{"formula": "ordered Ba₀.₅Sr₀.₅CeO₃", "sg": "Pmc2₁", "case": "wavelength: 248, thickness: 2000, diameter: 50, bias: 3, gap: HSE06, bands: semilocal", "xc": "a photodiode's simulation (drift-diffusion, with HSE06's gap and AMSET on r2SCAN's bands)", "photodiode bandwidth [GHz]": 0.37, "quantum efficiency at 248 nm [%]": 100, "bandwidth-efficiency product [GHz]": 0.37, "saturation current density [A/cm²]": 64.2}
{"formula": "TlIn3S5", "sg": "C2/m", "xc": "a photodiode's simulation (drift-diffusion, with HSE06's gap and AMSET on r2SCAN's bands)", "photodiode bandwidth [GHz]": 0.60, "bandwidth-efficiency product [GHz]": 0.60, "saturation current density [A/cm²]": 72.5, "quantum efficiency at 355 nm [%]": 100}
{"formula": "Cs2GeI2Cl4", "sg": "I4/mmm", "xc": "a photodiode's simulation (drift-diffusion, with HSE06's gap and AMSET on r2SCAN's bands)", "photodiode bandwidth [GHz]": 0.52, "bandwidth-efficiency product [GHz]": 0.52, "saturation current density [A/cm²]": 14.9, "quantum efficiency at 193 nm [%]": 100}
{"formula": "Nb3SBr4Cl3", "sg": "P3m1", "xc": "a photodiode's simulation (drift-diffusion, with HSE06's gap and AMSET on r2SCAN's bands)", "photodiode bandwidth [GHz]": 0.15, "bandwidth-efficiency product [GHz]": 0.15, "saturation current density [A/cm²]": 5.0, "quantum efficiency at 355 nm [%]": 100}
{"formula": "wurtzite-stannite Cu₂HgSiS₄", "xc": "a photodiode's simulation (drift-diffusion, with HSE06's gap and carriers and r2SCAN's spectrum)", "remark": "for evenly absorbed light, since the calculation absorbs none", "photodiode bandwidth [GHz]": 1.86, "saturation current density [A/cm²]": 399.3}
{"formula": "BaSrPb2O6", "sg": "Pmc21", "xc": "a photodiode's simulation (drift-diffusion, with HSE06's gap and AMSET on r2SCAN's bands)", "photodiode bandwidth [GHz]": 1.28, "bandwidth-efficiency product [GHz]": 1.28, "saturation current density [A/cm²]": 102.1, "quantum efficiency at 248 nm [%]": 100}
{"formula": "ZrSeS", "sg": "P3m1", "xc": "a photodiode's simulation (drift-diffusion, with HSE06's gap and AMSET on r2SCAN's bands)", "remark": "for evenly absorbed light, since the calculation absorbs none", "photodiode bandwidth [GHz]": 1.69, "saturation current density [A/cm²]": 777.6}
{"formula": "CaSnN₂", "sg": "Pna2₁", "xc": "a photodiode's simulation (drift-diffusion, with HSE06's gap and AMSET on r2SCAN's bands)", "photodiode bandwidth [GHz]": 8.45, "bandwidth-efficiency product [GHz]": 8.45, "saturation current density [A/cm²]": 541.5, "quantum efficiency at 248 nm [%]": 100}
{"formula": "B8 barium oxide", "xc": "a photodiode's simulation (drift-diffusion, with HSE06's gap and AMSET on r2SCAN's bands)", "photodiode bandwidth [GHz]": 2.14, "bandwidth-efficiency product [GHz]": 2.14, "saturation current density [A/cm²]": 298.3, "quantum efficiency at 248 nm [%]": 100}
{"formula": "MgZn4Te5", "sg": "I-4", "case": "wavelength: 213, thickness: 1200, diameter: 40, bias: 3, gap: HSE06, bands: semilocal", "xc": "a photodiode's simulation (drift-diffusion, with HSE06's gap and AMSET on r2SCAN's bands)", "photodiode bandwidth [GHz]": 22.97, "quantum efficiency at 213 nm [%]": 100, "bandwidth-efficiency product [GHz]": 22.97, "saturation current density [A/cm²]": 1922.1}
{"formula": "MgGeAs2", "sg": "I-42d", "xc": "a photodiode's simulation (drift-diffusion, with HSE06's gap and carriers and r2SCAN's spectrum)", "remark": "for evenly absorbed light, since the calculation absorbs none", "photodiode bandwidth [GHz]": 78.20, "saturation current density [A/cm²]": 27473.8}
{"formula": "magnesium orthovanadate", "sg": "Cmce", "xc": "a photodiode's simulation (drift-diffusion, with HSE06's gap and AMSET on r2SCAN's bands)", "photodiode bandwidth [GHz]": 0.45, "bandwidth-efficiency product [GHz]": 0.45, "saturation current density [A/cm²]": 35.7, "quantum efficiency at 193 nm [%]": 100}
{"formula": "ZrSn₂Se₄", "sg": "Pbam", "xc": "a photodiode's simulation (drift-diffusion, with HSE06's gap and carriers and r2SCAN+rVV10's spectrum)", "photodiode bandwidth [GHz]": 6.57, "bandwidth-efficiency product [GHz]": 5.55, "saturation current density [A/cm²]": 3927.6}
{"formula": "Sb₂AsS₂", "sg": "C2/m", "xc": "a photodiode's simulation (drift-diffusion, with HSE06's gap and AMSET on r2SCAN's bands)", "photodiode bandwidth [GHz]": 11.89, "bandwidth-efficiency product [GHz]": 11.89, "saturation current density [A/cm²]": 3394.7}
{"formula": "ScGaO₃", "sg": "C2/m", "case": "wavelength: 193, thickness: 2000, diameter: 50, bias: 3, gap: HSE06, bands: semilocal, electron mobility: 60", "xc": "a photodiode's simulation (drift-diffusion from r2SCAN and HSE06, with an input set by hand)", "remark": "with an input set by hand", "photodiode bandwidth [GHz]": 4.55, "quantum efficiency at 193 nm [%]": 100, "bandwidth-efficiency product [GHz]": 4.55, "saturation current density [A/cm²]": 450.5}
{"formula": "barium nitridoborate", "sg": "P2₁2₁2₁", "xc": "a photodiode's simulation (drift-diffusion, with HSE06's gap and AMSET on r2SCAN's bands)", "remark": "for evenly absorbed light, since the calculation absorbs none", "photodiode bandwidth [GHz]": 0.06, "saturation current density [A/cm²]": 18.1}
{"formula": "BaSiO3", "sg": "P212121", "case": "wavelength: 184, thickness: 2000, diameter: 50, bias: 3, gap: HSE06, bands: semilocal", "xc": "a photodiode's simulation (drift-diffusion, with HSE06's gap and AMSET on r2SCAN's bands)", "photodiode bandwidth [GHz]": 0.06, "quantum efficiency at 184 nm [%]": 55, "bandwidth-efficiency product [GHz]": 0.03, "saturation current density [A/cm²]": 23.5}
{"formula": "InGa2Te3", "sg": "C2/m", "xc": "a photodiode's simulation (drift-diffusion, with HSE06's gap and AMSET on r2SCAN's bands)", "photodiode bandwidth [GHz]": 24.00, "bandwidth-efficiency product [GHz]": 23.55, "saturation current density [A/cm²]": 3679.0}
{"formula": "Ca3ZnO4", "sg": "Cm", "xc": "a photodiode's simulation (drift-diffusion, with HSE06's gap and AMSET on r2SCAN's bands)", "photodiode bandwidth [GHz]": 2.70, "bandwidth-efficiency product [GHz]": 2.70, "saturation current density [A/cm²]": 225.1, "quantum efficiency at 248 nm [%]": 100}
{"formula": "Nb₃Cl₇", "sg": "Cmce", "xc": "a photodiode's simulation (drift-diffusion, with HSE06's gap and AMSET on r2SCAN's bands)", "photodiode bandwidth [GHz]": 0.04, "bandwidth-efficiency product [GHz]": 0.04, "saturation current density [A/cm²]": 1.24, "quantum efficiency at 355 nm [%]": 100}
{"formula": "germanium dioxide", "sg": "Fdd2", "xc": "a photodiode's simulation (drift-diffusion, with HSE06's gap and AMSET on r2SCAN's bands)", "remark": "for evenly absorbed light, since the calculation absorbs none", "photodiode bandwidth [GHz]": 1.85, "saturation current density [A/cm²]": 726.4}
{"formula": "KAgO", "sg": "I4/mmm", "xc": "a photodiode's simulation (drift-diffusion, with HSE06's gap and AMSET on r2SCAN's bands)", "photodiode bandwidth [GHz]": 0.74, "bandwidth-efficiency product [GHz]": 0.74, "saturation current density [A/cm²]": 38.1, "quantum efficiency at 355 nm [%]": 99}
{"formula": "ordered Sr₀.₅Ca₀.₅PbO₃", "sg": "Pmc2₁", "case": "wavelength: 248, thickness: 2000, diameter: 50, bias: 3, gap: HSE06, bands: semilocal", "xc": "a photodiode's simulation (drift-diffusion, with HSE06's gap and AMSET on r2SCAN's bands)", "photodiode bandwidth [GHz]": 1.47, "quantum efficiency at 248 nm [%]": 100, "bandwidth-efficiency product [GHz]": 1.47, "saturation current density [A/cm²]": 162.8}
{"formula": "CuHg₂AlS₄", "sg": "I4̄2m", "case": "wavelength: 940, thickness: 600, diameter: 5, bias: 1.2, gap: HSE06, bands: hse06", "xc": "a photodiode's simulation (drift-diffusion, with HSE06's gap and carriers and r2SCAN's spectrum)", "remark": "for evenly absorbed light, since the calculation absorbs none", "photodiode bandwidth [GHz]": 1.24, "saturation current density [A/cm²]": 501.7}